DFT results

r²SCAN+rVV10 predicts that tungsten (110) surface, bare before adsorption, with 14.2 × 10¹⁴ N atoms/cm² adsorbed (simulation cell with a 0.85 nm² cross-section parallel to the surface) (remark: a rebuilt layer, which a real surface needn't reach) has a mean Bader charge before the modification (lifted surface W bonded to 3 N of the added atoms) of -0.07 e, a mean Bader charge after the modification (lifted surface W bonded to 3 N of the added atoms) of 1.54 e, a mean length of the intact back bonds to W before the modification (lifted surface W bonded to 3 N of the added atoms) of 2.739 Å and a mean length of the intact back bonds to W after the modification (lifted surface W bonded to 3 N of the added atoms) of 2.653 Å.